Calculated properties

Crystal; Space group; System; Functional; Remark; Result
Ni2PTe2; P63/mmc; -; DFT (LDA); -; density of states N(E) averaged over approximately EF ± 0.2 eV 0.563 states/eV per atom
AlOs; -; (110) film, approximately 11 Å thick, with Fe on the outermost Os sites; PBEsol+SOC; -; "density of states N(E) averaged over approximately EF ± 0.2 eV 0.849 states/eV per atom; maximum local spin moment 2.294 Bohr magnetons; maximum absolute local orbital moment 0.109 Bohr magnetons"
Sn3Mg4; Immm; (1 1 0) slab, 7.9 Å thick film; r2SCAN+D3(BJ); doubtful; density of states N(E) averaged over approximately EF ± 0.2 eV 0.460 states/eV per atom
TlHg2WF6; Immm; -; DFT-PBEsol; -; density of states N(E) averaged over approximately EF ± 0.2 eV 1.542 states/eV per atom
AlZn2Y3Mg3; P-62m; -; r2SCAN+SOC; -; density of states N(E) averaged over approximately EF ± 0.2 eV 0.496 states/eV per atom
Mo3V; Immm; (0 1 0) slab, 4.4 Å thick film; DFT-HSE06; -; density of states N(E) averaged over approximately EF ± 0.2 eV 0.921 states/eV per atom
FeSi2; P4/mmm; (001) surface, 15.3 Å film; optB88-vdW; -; density of states N(E) averaged over approximately EF ± 0.2 eV 0.436 states/eV per atom
Sn2Ag2La; I4/mmm; (1 0 0) slab, 9.0 Å thick film; r2SCAN+SOC; doubtful; density of states N(E) averaged over approximately EF ± 0.2 eV 0.545 states/eV per atom
ScGa; Cmcm; (100) surface, 15.8 Å film; DFT-r2SCAN; -; density of states N(E) averaged over approximately EF ± 0.2 eV 0.849 states/eV per atom
Pt7V; I4/mmm; -; PBEsol+SOC; -; "density of states N(E) averaged over approximately EF ± 0.2 eV 1.196 states/eV per atom; maximum local spin moment 0.661 Bohr magnetons; maximum absolute local orbital moment 0.042 Bohr magnetons"
CuDySi; P63/mmc; (11-20) slab, 6.1 Å thick film; DFT-PBEsol; -; "density of states N(E) averaged over approximately EF ± 0.2 eV 2.758 states/eV per atom; degree of spin polarisation around EF -69.34 %; maximum local spin moment 4.751 Bohr magnetons"
SnInAu; F-43m; (1 1 0) slab, 7.0 Å thick film; DFT-PBEsol; -; density of states N(E) averaged over approximately EF ± 0.2 eV 0.607 states/eV per atom
Co2NiSi3; -; (11-20) film, about 8 Å thick ({110} on the underlying cubic axes), with Mn for the outermost Co; DFT-HSE06; -; density of states N(E) averaged over approximately EF ± 0.2 eV 0.312 states/eV per atom
PtCuSb; Cmce; (0 0 1) slab, 12.9 Å thick film; DFT (LDA); -; density of states N(E) averaged over approximately EF ± 0.2 eV 0.503 states/eV per atom
Hf2CSi; P63/mmc; -; HISS; -; density of states N(E) averaged over approximately EF ± 0.2 eV 0.262 states/eV per atom
Al2Zn3Mg2; -; (010) film, ~10 Å thick, indexed on the ordered crystal's axes, outermost Mg replaced by Ag; HISS; doubtful; density of states N(E) averaged over approximately EF ± 0.2 eV 0.349 states/eV per atom